Calculated properties

Formula; Symmetry; System; Method; Electron affinity [eV]
CsLaTe2; #160; (11-20) surface plane, film thickness 4.7 Å; hybrid DFT (HSE06); 2.3
ordered SrSe0.8Te0.2; #87; (001) surface plane, film thickness 12.6 Å; BEEF-vdW; 2.5